DFT results

At the r2SCAN+SOC level, Cd2HgZnS4 in Pmm2 shows a calculated E$_g$ of 1.14 eV.
According to PET-OMat-S (machine-learned potential), Na$_2$ScInBr$_6$ in R3, no. 146 has a formation energy from the elements of -1.58 eV/atom.
At the r2SCAN meta-GGA level, KNa2CuO2 in I4/mmm shows a cell volume per atom of 16.2 A^3/atom.
At the PET-MAD-S 1.6+D3(BJ) (machine-learned potential) level, Na$_4$RaP$_2$ in R$\bar{3}$m, no. 166 (ε_[1$\bar{1}$00] = -2%, uniaxial) shows a strain energy E$_s$ of 2.071 meV/atom and a uniaxial stress σ (positive in tension) of -1.336 GPa.
At the MS-B86bl level, La$_2$PtCuN in P4/mmm, no. 123 shows a cell volume per atom of 20.0 A^3/atom.
According to DFT (PBEsol), Mg$_3$ZnGa$_2$Al$_3$ in P$\bar{6}$2m, no. 189 (remark: without LO-TO splitting) has a maximum zone-center phonon frequency (no LO-TO splitting) of 286 cm-1.
According to r2SCAN+rVV10, V$_3$S$_5$Se in P3m1, no. 156 (remark: doubtful: it includes the strain energy of another functional's geometry) has a formation energy from the elements of -1.07 eV/atom.
According to HSE06 hybrid DFT, indium vanadate in F$\bar{4}$3m, no. 216 has a calculated E$_g$ of 5.48 eV.
At the HSE06 hybrid DFT level, NaGaAs in C2/m, no. 12 shows a calculated lowest direct bandgap of 0.947 eV.
At the r2SCAN+D3(BJ) level, Zr$_2$Te$_3$SeCl$_4$ in Cm, no. 8 shows a m$_h$* (harmonic average over directions) of 0.744 m_0, a frequency of the highest optical mode at Γ in the computed cell of 281.1 cm-1 and a mixing energy relative to ZrSe$_2$Cl$_2$ and ZrTe$_2$Cl$_2$ in the C2/m structure of -10.62 meV/atom.
At the DFT (PBEsol) level, TiFeCoGa in F$\bar{4}$3m, no. 216 shows a cell volume per atom of 11.8 A^3/atom.
According to HSE06 hybrid DFT, Y2ScInN4 in Cmmm (-1% uniaxial strain along [010]) has a calculated E$_g$ of 1.89 eV.
At the PBEsol on HSE06 bands with spin–orbit coupling level, half-Heusler ZrRhSb ((110) in-plane biaxial strain of +1.5%) shows a spherically averaged electron mobility μ$_n$ (300 K) of 29.09 cm² V⁻¹ s⁻¹, a mean electron mobility in the plane of strain at 300 K of 30.12 cm² V⁻¹ s⁻¹, an out-of-plane electron mobility at 300 K under in-plane strain of 27.03 cm² V⁻¹ s⁻¹, a direction-averaged hole drift mobility at 300 K of 241.9 cm² V⁻¹ s⁻¹, a μ$_h$ (strain-plane average, 300 K) of 169.1 cm² V⁻¹ s⁻¹ and a μ$_p$ normal to the strained plane at 300 K of 387.4 cm² V⁻¹ s⁻¹.
At the MGGAC level, InGa$_2$Al$_2$As$_5$ in I$\bar{4}$m2, no. 119 shows an average electron effective mass of 0.19 m_0.
At the GFN1-xTB (tight binding) level, Ga$_4$NP$_3$ in R3m, no. 160 shows a cell volume per atom of 20.3 A^3/atom.
At the DFT (PBEsol) level, Sr$_2$Pt$_3$Cu in R$\bar{3}$m, no. 166 shows a cell volume per atom of 18.9 A^3/atom.